Computed values

formula  space group  theory  minimum P–P interatomic distance [Å]  shortest Sr–Br bond length [Å]
Sr2P7Br  P21/m  r2SCAN  2.14  3.12